Simulation summary

crystal & case & method & remark & result \\
\hline
dried amorphous SiO2, with strained, exposed Si and 1.4 free OH per nm² & C atom (in CH3; bonded to 3 H, and to Si of the surface) of reacted AlMe2Cl (split into CH3AlCl (on O) and CH3 (on Si)), coverage 0.69 per nm² & r2SCAN+rVV10 & one small patch, and a learned potential made the glass; the surface is metastable, as it has a lower form; other products may be lower & bond length d(C-H) 1.09 angstrom; adsorbate–substrate bond distance d(C–Si) 1.84 angstrom; height above the topmost non-hydrogen atom of the adsorbate-free surface 0.1 angstrom \\
beta-Ga2O3 & substitutional C impurity at the O site (CO), O sublattice position coordinated by 3 Ga atoms, mean separation 1.87 Å, total spin magnetization 0 μB (charge state +2), 1 μB (charge state +1), metastable state of the +2 defect & DD-r2SCAN & one charge is never the lowest (negative U); a lower electronic state was found; such values missed their lab check & emission linewidth at 0 K for electron capture by the +2 charge state 0.61 eV \\
O at the (11-22)[1-100] symmetric tilt grain boundary in hcp Ru & one solute atom per 0.95 nm² & DFT (PBEsol) & only its sign in r2SCAN was checked against measurements & Rice-Wang strengthening energy per solute atom (positive = strengthening, negative = embrittling), solute left at its as-cleaved site -3.74 eV \\
amorphous InGaZnO4 & O atom (bonded to 3 In and 1 Ga; 3.25 Å from the defect) at an O vacancy holding one H (charge -1; as H on metal; the missing O was bonded to 1 In, 2 Ga and 1 Zn; nearest metals Zn at 1.8 Å, Ga at 2.2 Å, Ga at 2.4 Å, In at 2.5 Å and Ga at 2.9 Å) & DFT (r2SCAN) & not checked against measurements; a learned potential made the glass; it may ionize in a larger cell; metals trap two of the electrons, and in HSE06 such forms are almost never as stable as charge +1; includes a lasting rearrangement of the glass; without the cell's charged background, about 0.2 eV higher per unit of positive charge; with the core hole its sign may differ & initial-state O 1s core-level shift (CLS) from the mean O binding energy in the defect-free film -0.14 eV; defect-induced initial-state shift in the O 1s binding energy of the same atom 0.03 eV \\
V_O with NH added, near the amorphous HfO2/amorphous InGaZn4O7 interface & in the amorphous InGaZn4O7, 0.6 Å away from interface 1 & HISS & one site in one model; a nearby site is lower; a lower state of another sort isn't counted; includes a wider rearrangement of the stack; a lower structure may be missing; the passivant doesn't stay bonded at the defect; not checked against measurements & EB vs. free NH radical, positive if bound, constant charge +2 1.42 eV; binding energy relative to an isolated NH radical (positive if bound) with the Fermi level at the valence band maximum of amorphous InGaZn4O7 6.09 eV; energy required to remove the bound NH as a free radical with the electron chemical potential at mid-gap of amorphous InGaZn4O7 2.69 eV \\
initially clean Cu(110) after adsorption of 16.7 O atoms per nm² & surface unit cell of 0.72 nm² & RPBE//r2SCAN+rVV10 & a rebuilt layer, which a real surface needn't reach; r2SCAN+rVV10 missed its lab check on level shifts; r2SCAN+rVV10's magnetism here may be an artefact & work function (WF) 4.93 eV; Φ(modified) − Φ(unmodified) 0.64 eV \\
bcc Mo(110) / 3 atomic planes of Ta-terminated rock-salt TaN(111) / fcc Cu(111) junction & layers named in order from the bottom, domain matching 10:9:12 in surface cells, strain within 3.8%, close-packed rows offset in azimuth by 0° then 29° relative to the preceding layer & DFT (r2SCAN) & an idealized interface & d between TaN and overlying copper 2.21 angstrom; shortest N–Cu interatomic distance at the upper Cu/TaN interface 3.52 angstrom; shortest Ta–Cu interatomic distance at the upper Cu/TaN interface 2.51 angstrom \\
HfO2 (amorphous, bare surface) & surface Hf atom (bonded to 7 O; 2.2 Å below the surface's top heavy atom; one of 2 alike) & HSE06 ΔSCF on r2SCAN+rVV10 geometries & its lab check passed, but had no case like this; one small patch, and a learned potential made the glass; less sure for a transition metal in a compound & EB(Hf 4f7/2) − EB(substrate Hf 4f7/2) 0.26 eV \\
overall ALD reaction MoI4(g) + 2 CH3OH(g) → Mo(s) + 2 HCHO(g) + 4 HI(g) & - & ωB97M(2) with measured sublimation enthalpies & the same calculation in ωB97M-V missed its lab check & enthalpy of reaction at 298 K 2.34 eV \\
dication [Ga(H2PO2)(H2O)5]²⁺ in water & octahedral, singlet, ligand bound by 1 O; ligand, in any protonation state: hypophosphite & B3LYP-D4/C-PCM with no outer waters & - & O–H bond length of the H with the most positive partial charge 0.974 angstrom; ZPE 406.5 kJ mol⁻¹; ligancy of Ga 6 \\
amorphous InGaZnO_x (In/Ga/Zn molar ratio 1/3/2) & O atom (bonded to 3 Ga; 2.85 Å from the defect) at an O vacancy (charge +2; the missing O was bonded to 1 In and 3 Ga; nearest metals Ga at 2.2 Å, In at 2.3 Å, Ga at 2.5 Å, Ga at 2.6 Å and Ga at 3.0 Å) & DFT (r2SCAN) & not checked against measurements; a learned potential made the glass; without the cell's charged background, about 0.2 eV higher per unit of positive charge; with the core hole its sign may differ & initial-state O 1s core-level shift (CLS) from the mean O binding energy in the defect-free film 0.97 eV; defect-induced initial-state shift in the O 1s binding energy of the same atom 0.18 eV \\
β-Si3N4 (0001) facet functionalized with NH2 at 6.0/nm² and NH at 6.0/nm² & C atom (in C4H11NSi; bonded to H, N and C) of the adsorbed product of the step N-SiH2(NEt2)* + H → N-SiH2(NEtCHMe)* + H2 (earlier: SiH2(NEt2)2 binds at N-H and loses NEt2 as HNEt2), adsorbate coverage of 0.67 per nm² & r2SCAN ΔSCF on r2SCAN+rVV10 geometries & its lab check passed, but had no case like this; the product may have lower forms; about the mean of a spin-split line & C 1s core-level binding energy (CLBE, from the surface's pre-adsorption vacuum level, aligned to one measured peak) 289.12 eV \\
F adatom on Al-terminated Al3Ta(110) & - & rev-vdW-DF2 & - & nearest surface Al distance from adsorbate F 1.91 angstrom \\
alpha-GaN & nitrogen–gallium divacancy (VN–VGa), charge +1, spin 1/2, about C1 symmetry, nucleus: Ga with 4 N at 1.92 to 1.95 Å, 1.92 Å from the atom with the most spin & hybrid DFT (HSE06) & the isotropic part lacks core polarization & ⁶⁹Ga isotropic hyperfine coupling -109 MHz; ⁶⁹Ga anisotropic hyperfine parameter b (A∥ = a + 2b) 1.29 MHz \\
fcc Au Σ29(423)/[11-2] symmetric tilt boundary & - & RPBE & not checked against measurements & work of separation, W_sep 0.90 J m-2 \\
clean tungsten (110) surface & reaction HfCp(NMe2)3 → C11H22HfN3* + H* (by C-H scission; HfCp(NMe2)3 = (cyclopentadienyl)tris(dimethylamido)hafnium) at a full inhibitor layer of CF3COOH (bound by CF3COOH → C2OF3* + O* + ½ H2; 3.4 per nm²), less one molecule per cell,, supercell area 1.48 nm², p_gas = 10 Pa & transition-state theory on rev-vdW-DF2//r2SCAN+rVV10 & not checked against measurements; a product has no bond to the surface, and might desorb; assumes that the H is carried off; with estimated vibrations & log10 of the net turnover frequency in s⁻¹ at 150 °C, neglecting competing reactions 4.1; log10 of the net turnover frequency in s⁻¹ at 250 °C, neglecting competing reactions 4.1; log10 of the net turnover frequency in s⁻¹ at 350 °C, neglecting competing reactions 3.7 \\